DFT results

At the WC level, PbHgSSe (P-6m2) shows a density of states N(E) averaged over approximately E$_{F}$ ± 0.2 eV of 0.199 states/eV per atom. According to DFT-r2SCAN, alpha-LiBi (uniaxially strained by +2.4% along [100]) has a density of states N(E) averaged over approximately E$_{F}$ ± 0.2 eV of 0.309 states/eV per atom and a ⟨v$_{F}$⟩ of 13.20 10⁵ m/s. According to revPBE+D3(BJ), gallium (I$\bar{4}$3d) (+1% equibiaxial strain in (111), other strain components zero) has a density of states N(E) averaged over approximately E$_{F}$ ± 0.2 eV of 0.406 states/eV per atom. According to DFT (LDA), ordered Sn$_{0.1}$Ge$_{0.9}$ (Imm2) (uniaxially strained by +0.75% along [100]) has a density of states N(E) averaged over approximately E$_{F}$ ± 0.2 eV of 0.029 states/eV per atom. At the DFT-PBE level, an isolated sheet of Pd$_{5}$AlI$_{2}$ (-0.75% in-plane uniaxial strain perpendicular to the shortest lattice vector) shows a density of states N(E) averaged over approximately E$_{F}$ ± 0.2 eV of 0.382 states/eV per atom. According to DFT-PBEsol, NiCu2 (Immm) (remark: doubtful) has a density of states N(E) averaged over approximately E$_{F}$ ± 0.2 eV of 0.567 states/eV per atom. At the DFT-PBEsol level, SiSn (R3m) shows a density of states N(E) averaged over approximately E$_{F}$ ± 0.2 eV of 0.134 states/eV per atom. At the WC level, AlCu (R$\bar{3}$m) (at the lattice parameters of NiCu) shows a density of states N(E) averaged over approximately E$_{F}$ ± 0.2 eV of 0.304 states/eV per atom and a ⟨v$_{F}$⟩ of 7.265 10⁵ m/s. At the DFT-PBEsol level, PdNi (R$\bar{3}$m) shows a density of states N(E) averaged over approximately E$_{F}$ ± 0.2 eV of 1.660 states/eV per atom, a ⟨v$_{F}$⟩ of 2.804 10⁵ m/s, an electron spin polarization in an energy window around E$_{F}$ of -77.76 % and a highest spin magnetic moment among all atomic sites of 0.866 Bohr magnetons. According to DFT-PBEsol, Ga$_{2}$NP (R3m) (uniaxially strained by -2.4% along [0001]) has a density of states N(E) averaged over approximately E$_{F}$ ± 0.2 eV of 0.065 states/eV per atom, a strain energy per atom of 6.412 meV/atom and an axial stress under uniaxial loading (tensile positive) of -5.496 GPa. According to DFT-r2SCAN, hcp scandium has a density of states N(E) averaged over approximately E$_{F}$ ± 0.2 eV of 1.928 states/eV per atom. At the DFT-r2SCAN level, HfTa$_{2}$MoC$_{4}$ (R3m) (+3% uniaxial deformation along [1$\bar{1}$00], cell otherwise fixed) shows a density of states N(E) averaged over approximately E$_{F}$ ± 0.2 eV of 0.329 states/eV per atom, a strain energy per atom of 17.36 meV/atom and an axial stress under uniaxial loading (tensile positive) of 16.11 GPa. According to rev-vdW-DF2, Pd2Si (P-62m) (at 7.5 GPa) has a density of states N(E) averaged over approximately E$_{F}$ ± 0.2 eV of 0.222 states/eV per atom. At the DFT-PBE level, GaSb$_{2}$P$_{2}$As (P3m1) (remark: doubtful: it relaxed to a cell whose proportions differ from the given one's by over 8%) shows a density of states N(E) averaged over approximately E$_{F}$ ± 0.2 eV of 0.201 states/eV per atom. At the DFT-PBE level, FeCo$_{2}$Si (Fm$\bar{3}$m) (ε$_{biax}$ = -0.5% in the (001) plane) (remark: doubtful) shows a density of states N(E) averaged over approximately E$_{F}$ ± 0.2 eV of 0.761 states/eV per atom and an electron spin polarization in an energy window around E$_{F}$ of -53.30 %. According to r2SCAN+rVV10, NbPtS2Se2 (P3m1) has a density of states N(E) averaged over approximately E$_{F}$ ± 0.2 eV of 0.395 states/eV per atom. At the DFT-PBE level, Sn$_{2}$CSi (P3m1) shows a density of states N(E) averaged over approximately E$_{F}$ ± 0.2 eV of 0.160 states/eV per atom and a ⟨v$_{F}$⟩ of 3.461 10⁵ m/s. According to DFT-PBE, WCr$_{7}$ (P2/m) has a density of states N(E) averaged over approximately E$_{F}$ ± 0.2 eV of 0.711 states/eV per atom. According to DFT (LDA), AgCu2Sn (Fm-3m) has a density of states N(E) averaged over approximately E$_{F}$ ± 0.2 eV of 0.226 states/eV per atom and a ⟨v$_{F}$⟩ of 11.65 10⁵ m/s. According to DFT-PBEsol, Ni$_{3}$AgIn$_{6}$ (P3m1) (-3.6% equibiaxial strain in (11$\bar{2}$0), other strain components zero) has a density of states N(E) averaged over approximately E$_{F}$ ± 0.2 eV of 0.247 states/eV per atom and a mean in-plane stress σ$_{∥}$ (positive = tensile) of -10.73 GPa. According to DFT-r2SCAN, HfMoN$_{2}$ (Pmmn) (at the lattice parameters of HfZrN$_{2}$) has a density of states N(E) averaged over approximately E$_{F}$ ± 0.2 eV of 0.184 states/eV per atom. According to DFT-PBE, Ba$_{2}$Hf$_{2}$SiCl$_{5}$ (Immm) has a density of states N(E) averaged over approximately E$_{F}$ ± 0.2 eV of 0.267 states/eV per atom. At the PBE+D3(BJ) level, In2Sb2SeTe5 (Cm) (on the lattice of Bi2Sb2SeTe5) shows a density of states N(E) averaged over approximately E$_{F}$ ± 0.2 eV of 0.281 states/eV per atom. At the DFT (LDA) level, GeSiCSn (Pmm2) (external pressure of 4 GPa) shows a density of states N(E) averaged over approximately E$_{F}$ ± 0.2 eV of 0.257 states/eV per atom and a ⟨v$_{F}$⟩ of 8.543 10⁵ m/s. According to r2SCAN+SOC, an isolated sheet of HfNbSeSTe$_{2}$ (+4.8% in-plane uniaxial strain perpendicular to the shortest lattice vector) (remark: doubtful) has a density of states N(E) averaged over approximately E$_{F}$ ± 0.2 eV of 0.561 states/eV per atom. According to DFT-PBEsol, Ag2Cu2PF (P4mm) has a density of states N(E) averaged over approximately E$_{F}$ ± 0.2 eV of 0.099 states/eV per atom. At the DFT-PBEsol level, WSiC$_{2}$ (P3m1) (ε$_{biax}$ = +0.75% in the (0001) plane) shows a density of states N(E) averaged over approximately E$_{F}$ ± 0.2 eV of 0.260 states/eV per atom, a ⟨v$_{F}$⟩ of 4.667 10⁵ m/s, a strain energy per atom of 1.824 meV/atom and a mean in-plane stress σ$_{∥}$ (positive = tensile) of 3.491 GPa. According to DFT-PBE, Zr$_{2}$Ir$_{3}$Pt$_{3}$B$_{2}$ (P4mm) has a density of states N(E) averaged over approximately E$_{F}$ ± 0.2 eV of 0.407 states/eV per atom. According to rev-vdW-DF2, ferrite (iron) has a density of states N(E) averaged over approximately E$_{F}$ ± 0.2 eV of 0.980 states/eV per atom, a ⟨v$_{F}$⟩ of 4.050 10⁵ m/s, an electron spin polarization in an energy window around E$_{F}$ of 44.58 %, a G$_{VRH}$ of 95.53 GPa, a VRH-averaged elastic modulus E of 249.3 GPa and an elastic tensor component C$_{11}$ of 309.7 GPa. Experiment gives Fe (Im-3m) a shear modulus of 82 GPa (α bcc), a Young's modulus of 197 GPa (298 K) and a C11 of 226 GPa (α, 298 K). According to PBE+SOC, SnHgSeTe (Pmm2) has a density of states N(E) averaged over approximately E$_{F}$ ± 0.2 eV of 0.175 states/eV per atom and a ⟨v$_{F}$⟩ of 6.261 10⁵ m/s. According to LAK, FePtPdNi (Pmmm) (+1.5% biaxial strain in the (010) plane) has a density of states N(E) averaged over approximately E$_{F}$ ± 0.2 eV of 0.528 states/eV per atom, a ⟨v$_{F}$⟩ of 4.344 10⁵ m/s, an electron spin polarization in an energy window around E$_{F}$ of -60.41 % and a highest spin magnetic moment among all atomic sites of 3.484 Bohr magnetons. At the RPBE level, an isolated sheet of HfVS$_{4}$ shows a density of states N(E) averaged over approximately E$_{F}$ ± 0.2 eV of 0.481 states/eV per atom, an electron spin polarization in an energy window around E$_{F}$ of 95.65 % and a highest spin magnetic moment among all atomic sites of 1.260 Bohr magnetons.